Calculated properties

Within r2SCAN meta-GGA, W-decorated Σ5 (210)[001] symmetric tilt GB in face-centred cubic Ir (on Ir sites, solute coverage 6.05 atoms/nm²) is found to have a shortest W-Ir contact of 2.59 Å, a net Bader charge of the W solute atom of 1.34 e and an expansion normal to the boundary relative to the clean boundary of 0.03 Å.